With r2SCAN+rVV10, we obtain for C14H16F3NO2 [P-1] an average electron effective mass of 8.80 m₀.

Calculations on NH4BPO4F [P213] with DFT-r2SCAN yield an average electron effective mass of 0.57 m₀.

With r2SCAN+rVV10, we obtain for Br6 Cs2 Pb1 [Fm-3m] an average electron effective mass of 0.27 m₀.

With r2SCAN+rVV10, we obtain for C2H5N3NaO4PS [P-1] an average electron effective mass of 4.80 m₀.

Calculations on In2 Pt5 S6 [P21/c] with DFT-r2SCAN yield an average electron effective mass of 0.75 m₀.

With DFT-r2SCAN, we obtain for Ag1 Ca1 S3 Y1 [Cmcm] an average electron effective mass of 0.88 m₀.

With r2SCAN+rVV10, we obtain for ScCl3·6H2O [P21/c] an average electron effective mass of 50.00 m₀.

With r2SCAN+rVV10, we obtain for C9H8N2O7S [P-1] an average electron effective mass of 3.00 m₀.

Calculations on Ac1 La2 Na3 Se6 [C2/m] with r2SCAN+rVV10 yield an average electron effective mass of 0.59 m₀.

With r2SCAN+rVV10, we obtain for indium(III) chloride (InCl3) [C2/m] an average electron effective mass of 0.56 m₀.

With DFT-r2SCAN, we obtain for As1 Ca4 O1 P1 [I4mm] an average electron effective mass of 0.33 m₀.

Calculations on Fr1 O1 Tl1 [C2/m] with r2SCAN+rVV10 yield an average electron effective mass of 0.37 m₀.

Calculations on Cr2 Ni1 S4 [C2/m] with DFT-r2SCAN yield an average electron effective mass of 1.60 m₀.

With r2SCAN+rVV10, we obtain for Al2 Br8 Sn1 [C2/m] an average electron effective mass of 1.40 m₀.

With DFT-r2SCAN, we obtain for Ag2 F6 Hf1 [P42/mnm] an average electron effective mass of 0.60 m₀.

With r2SCAN+rVV10, we obtain for C11H12Cl3N2O2PS [P-1] an average electron effective mass of 7.10 m₀.

With r2SCAN+rVV10, we obtain for Br1 Cs4 H2 I1 [P2/m] an average electron effective mass of 0.55 m₀.

Calculations on C2HK5N4 [P4/ncc] with r2SCAN+rVV10 yield an average electron effective mass of 2.30 m₀.

With DFT-r2SCAN, we obtain for K3 Nd1 O8 V2 [P21/m] an average electron effective mass of 15.00 m₀.

Calculations on Cl2 Hg3 O1 [P-1] with r2SCAN+rVV10 yield an average electron effective mass of 1.40 m₀.

Calculations on Ba2LaAlS5 [Cmc21] with r2SCAN+rVV10 yield an average electron effective mass of 0.56 m₀.

With r2SCAN+rVV10, we obtain for Br8 Cs2 Mg3 [C2/m] an average electron effective mass of 0.40 m₀.

With r2SCAN+rVV10, we obtain for C7H6BFO2 [P-1] an average electron effective mass of 3.20 m₀.

Calculations on C18H18Br2N2O2 [P-1] with r2SCAN+rVV10 yield an average electron effective mass of 3.00 m₀.

With r2SCAN+U, we obtain for Ag1 Cu1 F6 Ni1 [P-31c] an average electron effective mass of 6.80 m₀.

Calculations on silver metagermanate (Ag2GeO3) [Cmc21] with DFT-r2SCAN yield an average electron effective mass of 0.35 m₀.

Calculations on CuIn3P2Te2 [P-4m2] with r2SCAN+rVV10 yield an average electron effective mass of 0.06 m₀.

With r2SCAN+rVV10, we obtain for RbBaNbS4 [P21/m] an average electron effective mass of 1.40 m₀.

Calculations on PaPuGe2O8 [I-4m2] with DFT-r2SCAN yield an average electron effective mass of 26.00 m₀.

Calculations on Er1 K3 O6 Sb2 [P-3m1] with DFT-r2SCAN yield an average electron effective mass of 0.77 m₀.

Calculations on Cs2 Sn1 Te4 Th1 [P2/m] with r2SCAN+rVV10 yield an average electron effective mass of 0.73 m₀.

With DFT-r2SCAN, we obtain for ZnCrTeO6 [P-31c] an average electron effective mass of 11.00 m₀.